[r²SCAN+U] Cs2Cu3TiF12 (P2_1/c, no. 14): occupation n_5p per Cs atom = 6.0, centre of gravity of the occupied Cs 5p states with respect to the top of the valence band = -5.45 eV, occupation n_3d per Cu atom = 9.1, centre of gravity of the occupied Cu 3d states with respect to the top of the valence band = -2.41 eV, occupation n_3d per Ti atom = 1.7, centre of gravity of the occupied Ti 3d states with respect to the top of the valence band = -4.10 eV
[r2SCAN] Ti3Fe2Cu (P4/mmm, no. 123): d(log moment)/d(log volume) = 3.66, bulk modulus B = 124 GPa
[r²SCAN+U] Mg30CoHfO32 (P4/mmm): absolute value of the spin moment μS at the Co site (SOC included) = 1.84 μB, absolute value of the spin moment μS at the Hf site (SOC included) = 0.31 μB, net spin moment μS from a spin-orbit calculation = 2.99 μB per formula unit
[r2SCAN] Ce3Hf2ZrP6 (C2/m, no. 12): N(EF) = 0.70 per eV per atom